{"formula": "TaRuAgO₆", "sg": "P312", "xc": "MACE-MPA-0 (machine-learned potential)", "remark": "without LO-TO splitting", "ω_max(Γ) [cm⁻¹]": 684}
{"formula": "RbCuF₆", "sg": "R3̄", "xc": "DFT (LDA)", "remark": "without LO-TO splitting", "ω_max(Γ) [cm⁻¹]": 636}
{"formula": "SrPdNiBiSb", "sg": "P4/nmm", "xc": "PET-OMat-S (machine-learned potential)", "remark": "without LO-TO splitting", "ω_max(Γ) [cm⁻¹]": 211}
{"formula": "VTiTaGe3", "sg": "Imm2", "xc": "PET-OMat-S (machine-learned potential)", "remark": "without LO-TO splitting", "ω_max(Γ) [cm⁻¹]": 287}
{"formula": "Ba₂Au₄Zn₃Ga", "sg": "P4̄m2", "xc": "MACE-MPA-0 (machine-learned potential)", "remark": "without LO-TO splitting", "ω_max(Γ) [cm⁻¹]": 143}
{"formula": "Cr5NiSe8", "sg": "P2/m", "xc": "PET-OMat-S (machine-learned potential)", "remark": "without LO-TO splitting", "ω_max(Γ) [cm⁻¹]": 266}
{"formula": "Hg₂Zn₃SSe₄", "sg": "R3m", "xc": "Stillinger-Weber (force field)", "remark": "without LO-TO splitting", "ω_max(Γ) [cm⁻¹]": 408}
{"formula": "Sr2Zn2GeSn", "sg": "P-6m2", "xc": "PET-OMat-S (machine-learned potential)", "remark": "without LO-TO splitting", "ω_max(Γ) [cm⁻¹]": 202}
{"formula": "Sn₄SSe₂Te", "sg": "P4/mmm", "xc": "DFT-PBEsol", "remark": "without LO-TO splitting", "ω_max(Γ) [cm⁻¹]": 169}
{"formula": "Ti₂V₂C₃", "sg": "R3̄m", "xc": "PET-OMat-S (machine-learned potential)", "remark": "without LO-TO splitting", "ω_max(Γ) [cm⁻¹]": 677}
{"formula": "C4H4N8O2", "sg": "P21/c", "case": "at 3 GPa", "xc": "HSE06+D3(BJ)", "remark": "without LO-TO splitting", "ω_max(Γ) [cm⁻¹]": 3414}
{"formula": "Ba₂TlPCl₂", "sg": "P6̄m2", "case": "under uniaxial strain of -0.75% in the [11̄00] direction", "xc": "DFT-r2SCAN", "remark": "without LO-TO splitting", "ω_max(Γ) [cm⁻¹]": 251}
{"formula": "H-type lanthanum disilicate", "case": "under uniaxial strain of +0.8% in the [010] direction", "xc": "DFT-PBEsol", "remark": "without LO-TO splitting", "ω_max(Γ) [cm⁻¹]": 1003}
{"formula": "ZrScZn₄", "sg": "P6₃mc", "xc": "PET-OMAD-S (machine-learned potential)", "remark": "without LO-TO splitting", "ω_max(Γ) [cm⁻¹]": 260}
{"formula": "C₂H₃P", "sg": "Cmc2₁", "case": "pressure: 1.5 GPa", "xc": "vdW-DF3-opt2", "remark": "without LO-TO splitting", "ω_max(Γ) [cm⁻¹]": 2927}
{"formula": "xenon difluoride", "sg": "I4/mmm", "case": "pressure: 8 GPa", "xc": "HSE06+D3", "remark": "without LO-TO splitting", "ω_max(Γ) [cm⁻¹]": 540}
{"formula": "NpPd₃", "sg": "P6₃/mmc", "xc": "MACE-MPA-0 (machine-learned potential)", "remark": "without LO-TO splitting", "ω_max(Γ) [cm⁻¹]": 172}
{"formula": "UNiCu₄", "sg": "F4̄3m", "xc": "DFT-PBEsol", "remark": "without LO-TO splitting", "ω_max(Γ) [cm⁻¹]": 356}
{"formula": "AlCu₁₁", "sg": "C2/m", "xc": "DFT-PBEsol", "remark": "without LO-TO splitting", "ω_max(Γ) [cm⁻¹]": 309}
{"formula": "WRu4", "sg": "I4/m", "xc": "MACE-MPA-0 (machine-learned potential)", "remark": "without LO-TO splitting", "ω_max(Γ) [cm⁻¹]": 156}
{"formula": "LaFeCN", "sg": "P4/nmm", "xc": "PET-OMat-S (machine-learned potential)", "remark": "without LO-TO splitting", "ω_max(Γ) [cm⁻¹]": 807}
{"formula": "Nb11V", "sg": "Cmmm", "xc": "DFT-PBEsol", "remark": "without LO-TO splitting", "ω_max(Γ) [cm⁻¹]": 228}
{"formula": "Hf₄Co₂NiIr", "sg": "Pmm2", "xc": "PET-OMat-S (machine-learned potential)", "remark": "without LO-TO splitting", "ω_max(Γ) [cm⁻¹]": 209}
{"formula": "Cu₂Ge₂PBi₃", "sg": "C2", "xc": "PET-MAD-S 1.6 (machine-learned potential)", "remark": "without LO-TO splitting", "ω_max(Γ) [cm⁻¹]": 357}
{"formula": "HfTaAl", "sg": "P6₃/mmc", "xc": "DFT-HSE06", "remark": "without LO-TO splitting", "ω_max(Γ) [cm⁻¹]": 343}
{"formula": "Mn₅ZnGa₄", "sg": "P4/mmm", "xc": "SevenNet-0 (machine-learned potential)", "remark": "without LO-TO splitting", "ω_max(Γ) [cm⁻¹]": 228}
{"formula": "NbWMoS₆", "sg": "P3m1", "xc": "rVV10", "remark": "without LO-TO splitting", "ω_max(Γ) [cm⁻¹]": 429}
{"formula": "ZrPo", "sg": "P6₃/mmc", "case": "under uniaxial strain of +1.5% in the [11̄00] direction", "xc": "DFT (LDA)", "remark": "without LO-TO splitting", "ω_max(Γ) [cm⁻¹]": 174}
{"formula": "C16H10O4S10", "sg": "P-1", "case": "at 2 GPa", "xc": "HSE06+D3(BJ)", "remark": "without LO-TO splitting", "ω_max(Γ) [cm⁻¹]": 3227}
{"formula": "ZnTaNi₂", "sg": "P4/mmm", "xc": "HSEsol", "remark": "without LO-TO splitting", "ω_max(Γ) [cm⁻¹]": 252}
{"formula": "AuBF₅", "sg": "P4/n", "xc": "rVV10", "remark": "without LO-TO splitting", "ω_max(Γ) [cm⁻¹]": 980}
{"formula": "TiZrBi", "sg": "P4/nmm", "xc": "DFT-PBEsol", "remark": "without LO-TO splitting", "ω_max(Γ) [cm⁻¹]": 222}